DFT results

When Sn3Zn3Sc2 (Pmmm) is calculated with r2SCAN meta-GGA, the bulk modulus B_0 is 75 GPa.

When SnAu2 (Pnma) is calculated with r2SCAN meta-GGA, the formation enthalpy is -0.07 eV per atom.

We ran r2SCAN meta-GGA on MgHgS2 (R-3m) (remark: elastically unstable) and found that its mass density is 4.97 g/cc.

We ran r2SCAN meta-GGA on Ga3PdLa (Cmcm) and found that its ε_2^inter(0.5 eV) is 53, its ε_2^inter(0.75 eV) is 47, its ε_2^inter(1 eV) is 31, its ε_2^inter(1.25 eV) is 24, its ε_2^inter(1.5 eV) is 22 and its ε_2^inter(2 eV) is 18.

When VRhMnO6 (P-31c) is calculated with r2SCAN+U, the calculated minimum direct energy gap is 0.91 eV.

We ran r2SCAN meta-GGA on Sc2PtAl3 (R-3m) and found that its Drude plasma energy ħΩ_p is 4.32 eV, its √⟨v_F²⟩ is 4.42 ×10⁵ m/s, its ρλ is 12.3 ×10⁻¹⁶ Ω m², its lowest free-carrier plasma energy is 4.10 eV, its largest intraband plasma frequency is 4.73 eV and its resistivity scaling figure of merit ρλ for the best axis is 9.89 ×10⁻¹⁶ Ω m².

We ran r2SCAN meta-GGA on InRh5Ca2Si2 (P4/mbm) and found that its Re ε_r at 633 nm wavelength is -3.7 and its imaginary permittivity ε″ at 633 nm is 20.

We ran r2SCAN meta-GGA on SnInPt6 (P4/mmm) and found that its formation enthalpy is -0.43 eV per atom.